trigonal AlGa2As2Sb(11-20) slab (P3m1, No. 156), thickness t = 10.3 Å by LDA → EA 4.5 eV
MgO(001) slab, thickness t = 8.4 Å by HSE06@PBE → EA 1.3 eV; vs expt.: MgO (rocksalt, Fm-3m): electron affinity 0.85 eV (300 K)
Pb3Sn2SeTe4 (I4mm), (100) surface, 8.9 Å film by HSE06 → EA 3.9 eV
t-HfO2(101) slab, thickness t = 11.7 Å by PBE → EA 2.5 eV; vs expt.: HfO2 (phase not stated): electron affinity 2.7 eV
trigonal AlScYN3(11-20) slab (P3m1, No. 156), thickness t = 4.8 Å by LDA → EA 3.2 eV
rhombohedral Ga2CaSb2(11-20) slab (R-3m, No. 166), thickness t = 8.7 Å by PBE → EA 3.7 eV
orthorhombic AlGa2N3(010) slab (Imm2, No. 44), thickness t = 18.9 Å by PBE → EA 3.7 eV
rhombohedral AsP(11-20) slab (R3m, No. 160), thickness t = 12.7 Å by revTPSS → EA 4.7 eV